PBEsol gives Rb4H3I (Pm-3m) a volume of 36.7 Å³ per atom.

r2SCAN gives Mn3Nb2Sc (P4/mmm, No. 123) (at 2 gigapascals) (remark: doubtful: the run may have ended in a false, metastable or unconverged electronic or spin state; without LO-TO splitting) a highest zone-center phonon of 271 cm⁻¹.

PBEsol gives Cs3F2I (P-3m1, No. 164) a formation energy of -2.29 eV per atom.

optB88-vdW gives SnNb4C2P (P-6m2, No. 187) a volume of 14.9 Å³ per atom.